compound, system, functional, remark, result
1L-PtS₂ on polar 1L-Ga₂S₃ (α-In₂Se₃ type), "(1×1)/(1×1) heterostructure, polar layer lattice-matched by strain and polarized away from the PtS₂ on its six-coordinate side", r²SCAN+rVV10, not checked against measurements, valence band maximum of PtS₂ relative to that of the polar layer 0.636 eV; E_VBM(PtS₂) − E_vac(below the polar layer) -4.769 eV; conduction band offset ΔEc (PtS₂ minus polar layer) 0.434 eV; PtS₂ CB edge vs. vacuum below the polar layer -2.850 eV
monolayer PtSe2 on a polar monolayer of α-In2Se3-type Ga2S3, "1×1 on 1×1 cells, the polar layer strained to fit, the polar layer's dipole away from PtSe2, which lies on its sixfold side", optB86b-vdW, not checked against measurements, valence band maximum of PtSe₂ relative to that of the polar layer 1.331 eV; E_VBM(PtSe₂) − E_vac(below the polar layer) -4.471 eV
MoS₂/CuGaP₂Se₆ heterostructure (monolayer on polar monolayer), "2×2 on 1×1 supercell, polar layer strained to match, polarization pointing away from MoS₂, which sits on the Cu-free side", HSE06 on r²SCAN+rVV10 geometries, not checked against measurements, valence band maximum of MoS₂ relative to that of the polar layer 0.064 eV; E_VBM(MoS₂) − E_vac(below the polar layer) -5.973 eV; conduction band offset ΔEc (MoS₂ minus polar layer) 0.314 eV; MoS₂ CB edge vs. vacuum below the polar layer -3.825 eV
BN/CuBiP₂Se₆ heterostructure (monolayer on polar monolayer), "√7×√7 supercell stacked on 1×1 with a 19° rotation, lattice mismatch taken up by the polar layer, whose dipole points away from the BN on its side without Cu", optB86b-vdW, not checked against measurements, valence band maximum of BN relative to that of the polar layer -0.188 eV; E_VBM(BN) − E_vac(below the polar layer) -5.870 eV; conduction band offset ΔEc (BN minus polar layer) 3.356 eV; BN CB edge vs. vacuum below the polar layer -1.163 eV